## oxygen vacancy (V_O) close to the interface between amorphous Al2O3 and amorphous SiO2, a-Al2O3 side, 4.1 Å from interface 2, site with 3 Al nearest neighbors
r²SCAN results
remark: one site in one model; includes a wider rearrangement of the stack; not converged with the cell's size; an unsure charge correction; a lower structure may be missing; the same calculation in HSE06 missed its lab check
transition level above valence band of amorphous Al2O3 (+2/0): 3.44 eV